{"compound": "CaIr2Ge2", "space_group": "I4/mmm, tetragonal", "system": "Ar(i)⁰, 25-atom supercell, referenced to the pure elements", "method": "HSE06", "remark": "doubtful: it includes the strain energy of another functional's geometry", "energy of formation [eV]": 7.26}
{"compound": "TiSi4C5", "space_group": "Cm, monoclinic", "method": "HSE06", "remark": "doubtful: it includes the strain energy of another functional's geometry", "ΔEf [eV/atom]": -0.22}